Simulation summary

Task: estimate the HSE06 result for substitutional As on the Ga site near the interface of Al<sub>2</sub>O<sub>3</sub> on In<sub>0.5</sub>Ga<sub>0.5</sub>As(110) (interface 2, lower (110) surface of In<sub>0.5</sub>Ga<sub>0.5</sub>As adjoining Al<sub>2</sub>O<sub>3</sub>: site 0.9 Å within In<sub>0.5</sub>Ga<sub>0.5</sub>As, bonded to 3 As + 1 O) (remark: one site in one model; one charge is only metastable; includes a wider rearrangement of the stack; not converged with the cell's size; this method missed its lab check).
Answer: E<sub>t</sub> − E<sub>v</sub> (0/-1), In<sub>0.5</sub>Ga<sub>0.5</sub>As 0.62 eV, depth of the (0/-1) level below the In<sub>0.5</sub>Ga<sub>0.5</sub>As conduction band minimum -0.10 eV, (0/-1) charge transition level above the a-Al<sub>2</sub>O<sub>3</sub> VBM 3.90 eV and CTL (0/-1) depth below the a-Al<sub>2</sub>O<sub>3</sub> CBM 1.53 eV

Q: What does r²SCAN give for an As vacancy near the pseudomorphic In<sub>0.5</sub>Ga<sub>0.5</sub>As/InP(001) interface (6.6 Å deep in In<sub>0.5</sub>Ga<sub>0.5</sub>As from interface 1, site coordinated by 2 Ga and 2 In) (remark: one site in one model; one charge is only metastable; the same calculation in HSE06 missed its lab check)?
A: The E<sub>t</sub> − E<sub>v</sub> (+3/+1), In<sub>0.5</sub>Ga<sub>0.5</sub>As is -0.50 eV and the E<sub>t</sub> − E<sub>v</sub> (+1/0), In<sub>0.5</sub>Ga<sub>0.5</sub>As is 0.52 eV.